Calculations on orthorhombic Bi2 Mg1 Sr2 (Cmc21, No. 36) with LDA yield an electron effective mass of 0.05 m_e.
With r²SCAN, we obtain for the monoclinic Ga2 La3 Ni4 (010) surface (C2/m, No. 12) (6.3 Å thick film) a surface energy of 1.22 J/m2.
With GGA-PBEsol, we obtain for the tetragonal Al1 Sb1 (100) surface (P42/mnm, No. 136) (15.0 Å thick film) a surface energy of 0.40 J/m2.
With mBEEF, we obtain for Ag2Cr3TaS8 (R-3m) a density of states within about 0.4 eV of the Fermi level of 0.099 states/eV per atom, a spin polarisation near the Fermi level of 12.31 % and a largest spin moment on one atom of 3.045 μB.
With HSE, we obtain for Al_Pt (11-fold site) in hexagonal Ge3 La1 Pt6 Si1 (P-6m2, No. 187) (1/18 substitution) a substitution energy of 1.07 eV.
With r2SCAN+D3(BJ)-ATM, we obtain for neutral Zn_Ge (site 3 of 3) in tetragonal Ca2 Ga1 Ge4 Zn3 (P-4m2, No. 115) (periodic cell with 30 atoms) a density of states within about 0.4 eV of the Fermi level of 0.248 states/eV per atom.
With r2SCAN+D3(BJ), we obtain for neutral V_In in hexagonal In1 Zr2 (P63/mmc, No. 194) (periodic cell with 36 atoms) a density of states within about 0.4 eV of the Fermi level of 1.030 states/eV per atom.
Calculations on monoclinic Au7 Pd5 (C2/m, No. 12) with r2SCAN+SOC yield a density of states within about 0.4 eV of the Fermi level of 0.584 states/eV per atom.